First-principles data

Sr4Ca4SiGe3 (I4mm) | optPBE-vdW | bulk modulus: 32 GPa
FeCo5Ni12 (Cmmm) | PBEsol | lattice constant a: 10.40 Å | lattice constant b: 10.48 Å | lattice constant c: 3.450 Å
RuPdZnGa(110) surface (F-43m), 6.4 Å film | HSE06 | density of states within about 0.2 eV of the Fermi level: 0.393 states/eV per atom
MgCdZn2O4(100) surface (I-4m2), 6.6 Å film | HSEsol | calculated smallest direct gap: 2.889 eV